Compound & Case & Theory & Remark & Shortest Br–Ru_surf bond distance [Å] & Longest adsorbate–surface Br–Ru bond [Å] & z − z(top heavy atom of the adsorbate-free surface) [Å] \\
\hline
(0001) surface of ruthenium with every fcc hollow occupied by one hydrogen atom & Br atom (bonded to 3 Ru of the surface) of reacted Br2 (split into 2 × Br (on Ru)), adsorbate coverage of 0.99 per nm² & r2SCAN+rVV10 & other products may be lower & 2.57 & 2.59 & 2.1 \\